- TaCu2LaBa2O8 (No. 123), neutral tantalum-on-copper antisite (Ta(Cu)), 28-atom cell: DFT (PBE) density of states within about 0.4 eV of the Fermi level 0.112 states/eV per atom
- Fe3Co2Pt (P4/mmm): DFT (PBEsol) density of states within about 0.4 eV of the Fermi level 0.987 states/eV per atom, spin polarisation near the Fermi level -49.15 %, largest spin moment on one atom 2.738 μB
- TaNbN2 (P-6m2), neutral Nb-on-Ta antisite, 36-atom cell: DFT (LDA) density of states within about 0.4 eV of the Fermi level 0.101 states/eV per atom
- Cr3Ge2 (No. 187): DFT (r2SCAN) density of states within about 0.4 eV of the Fermi level 0.702 states/eV per atom
- Ti2ZrHf2N5 (No. 12), neutral nitrogen vacancy (V(N)) (next to 2 Hf, 2 Ti and 2 Zr), 30-atom cell: r²SCAN+SOC density of states within about 0.4 eV of the Fermi level 0.400 states/eV per atom
- α-Zr (P63/mmc), neutral H interstitial, 36-atom cell: rSCAN density of states within about 0.4 eV of the Fermi level 0.954 states/eV per atom
- WNbSe4 (No. 187), neutral tungsten vacancy (V(W)), 24-atom cell: rev-vdW-DF2 density of states within about 0.4 eV of the Fermi level 0.700 states/eV per atom
- Ti2CN (No. 166): rSCAN density of states within about 0.4 eV of the Fermi level 0.310 states/eV per atom
- ZrNbMo2S8 (P3m1), In substituting for Mo (site 2 of 2), 1 in 6: PBE+D3(BJ) density of states within about 0.4 eV of the Fermi level 0.406 states/eV per atom
- Ta3PbC2Ge2 (No. 35): WC (remark: doubtful: the average over energy may be far from the value at the Fermi level itself, and can even change the other way) density of states within about 0.4 eV of the Fermi level 0.555 states/eV per atom
- Sn2InAgLi4 (No. 166), lead at the silver position (Pb(Ag)), 1 in 4: DFT (PBEsol) density of states within about 0.4 eV of the Fermi level 0.312 states/eV per atom
- MoTiS2Se2 (No. 156), neutral molybdenum interstitial (Mo(i)), 24-atom cell: GFN1-xTB (tight binding) density of states within about 0.4 eV of the Fermi level 0.833 states/eV per atom